First-principles data

Q: What does PBEsol give for the band of the bend of CH bonded to two C and Ru (mixed with the C-C stretch of CH bonded to two C and Ru; the 4th highest in wavenumber of 8 such; 2 modes per cell) at the reacting site after the step Ru(chd)(CO)3 → Ru(chd)(CO)2* + CO (chd = 1,3-cyclohexadiene) on α-cristobalite SiO2(101) with 4.9 single silanols per nm² (1.6 nm² cell) (remark: not checked against measurements; the product may have lower forms)?
A: The infrared intensity I⊥ (per cell, field perpendicular to the surface plane) is 4.0 km/mol.